Task: estimate the PBEsol on rescaled r2SCAN geometries result for triniobium aluminide in #223 (remark: not checked against measurements).
Answer: bulk ballistic conductance per area at 300 K (along [10-1]) 0.994 ×10¹⁵ S/m²

Q: What does r2SCAN give for AuAl2 in Fm-3m (remark: not checked against measurements)?
A: The bulk ballistic conductance per area at 300 K (along [001]) is 0.734 ×10¹⁵ S/m².

Task: estimate the r2SCAN result for Pt2Al3 in #164 (remark: not checked against measurements).
Answer: bulk ballistic conductance per area at 300 K (along [10-10]) 0.483 ×10¹⁵ S/m²

Task: estimate the RPBE on rescaled r2SCAN geometries result for ditungsten nitride in #141 (remark: not checked against measurements).
Answer: bulk ballistic conductance per area at 300 K (along [010]) 0.883 ×10¹⁵ S/m²

Q: What does PBEsol on rescaled r2SCAN geometries give for Mo3Al in Pm-3n (remark: not checked against measurements)?
A: The bulk ballistic conductance per area at 300 K (along [110]) is 0.485 ×10¹⁵ S/m².

Task: estimate the r2SCAN result for hafnium mononitride in #225 (remark: not checked against measurements).
Answer: bulk ballistic conductance per area at 300 K (along [10-1]) 1.15 ×10¹⁵ S/m²